DFT results

| Compound | Space group | Functional | Result |
|---|---|---|---|
| C13H12ClNO2 | P-1 | r2SCAN+rVV10 | number of electrons in occupied 2p states per N atom 3.5; occupied N 2p band center relative to the valence band maximum -3.46 eV; number of electrons in occupied 3p states per Cl atom 5.1; occupied Cl 3p band center relative to the valence band maximum -3.11 eV |
| Sc₄Rh₃Al | P4/mmm | r²SCAN | bulk modulus K 127 GPa |
| Rb₂Sr(CO₃)₂ | R-3m | r²SCAN | volume 16 Å³ per atom |
| La₁₀In₃Te₃ | P-62m | r²SCAN | ρλ figure of merit along the worst transport axis 54.6 ×10⁻¹⁶ Ω m²; transport spin polarization P_t 15 % |
| GdAg₂Si₂ | I4/mmm | r²SCAN | magnetization M 0.0 μ_B/atom |
| Co2Ti3Sb(PO4)6 | P1 | r2SCAN+U | volume 12 Å³ per atom |
| V6Ni7 | R-3m | r²SCAN | volume 12 Å³ per atom |
| Na₂NpF₈ | I4/mmm | r2SCAN+U | heat of formation -3.1 eV per atom |